BaTiSe3 in I4/mcm by PET-MAD-S 1.6 (machine-learned potential) → elastic stiffness c44 23.93 GPa, ν (Hill average) 0.303, longitudinal wave velocity of the polycrystalline aggregate 4.321 km s⁻¹, shear sound speed (polycrystalline) 2.295 km s⁻¹, θ$_D$^el 258.3 K
triclinic ordered ZnGeP$_{0.5}$As$_{1.5}$ in P1, No. 1, +1% strain applied along the [100] axis by r2SCAN meta-GGA → lattice parameter along the a axis 6.908 angstrom, unit-cell parameter b 6.866 angstrom, unit-cell edge length c 7.917 angstrom, density 5.001 g/cm3, nearest-neighbor distance averaged over all atoms 2.383 angstrom, shortest As nearest-neighbour distance 2.376 angstrom
Ca5Au2 in C2/c, -1.2% uniaxial strain along [010] by WC → DOS near E$_F$ (about ±0.4 eV) 0.805 states/eV per atom
monoclinic Ru$_2$Pt$_2$PdMn$_2$Ni in C2/m, No. 12 by DFT-LDA → DOS near E$_F$ (about ±0.2 eV) 1.256 states/eV per atom, spin polarization around the Fermi energy 32.57 %, maximum site-projected spin moment 2.887 Bohr magnetons